We ran r²SCAN on Ni substituting for Fe in Rb3FeO3 (C2/m) (1 in 4) and found that its substitution energy E_sub is 1.96 eV.

When a (110) film of Cs2TlVF6 (about 13 Å thick, with H for the outermost F) is calculated with r²SCAN (remark: doubtful: the cell isn't fully relaxed), the CBM depth below vacuum is 3.09 eV.